First-principles data

## Ti2Nb2CN3 (#99)
DFT-PBEsol results
near-Fermi-level density of states (DOS, window half-width ≈ 0.2 eV): 0.406 states/eV per atom

## Mg2CdZnO4 (#99), -4.5% (001) biaxial strain
DFT-PBEsol results
energy relative to the unstrained structure: 15.47 meV atom⁻¹
direction-averaged in-plane stress σ_ip (positive for tension): -3.705 GPa

## Nb3TiRh2 (#99)
DFT (LDA) results
ΔE_f: -0.30 eV/atom

## RbHCl2 (#140)
PET-OMat-S+D3(BJ) (machine-learned potential) results
bulk modulus B: 15 GPa

## Hf2ZnN (#194), at 6 GPa
DFT-r2SCAN results
lowest optical-branch frequency at the BZ center (negative for an imaginary mode): 50.55 cm^-1

## Sc2AsSe (#166)
MACE-MPA-0 (machine-learned potential) results
remark: without LO-TO splitting
highest Γ-point phonon frequency: 211 cm^-1

## Ge11Sn5 (#156)
BLYP results
near-Fermi-level density of states (DOS, window half-width ≈ 0.4 eV): 0.133 states/eV per atom

## Mg4RhAg (P4/mmm), at 1.5 GPa
LAK results
near-Fermi-level density of states (DOS, window half-width ≈ 0.2 eV): 0.267 states/eV per atom

## B2PAs (#115)
PBEsol on HSE06 bands with spin–orbit coupling results
mobility of electrons parallel to the c axis at T = 300 K: 1007 cm² V⁻¹ s⁻¹

## NaGaTe2 (#115)
PET-MAD-S 1.6 (machine-learned potential) results
volume per atom: 34.1 Å^3/atom

## LiFeTi2O6 (#146)
Hartree-Fock results
remark: not the ground state
G_VRH: 103.5 GPa
E_VRH: 261.7 GPa
C11: 378.7 GPa
C12: 145.5 GPa
C13: 81.97 GPa
C33: 311.0 GPa

## Ca3TaO4 (P2/c)
TM results
remark: doubtful: it includes the strain energy of another functional's geometry
ΔE_f: -2.54 eV/atom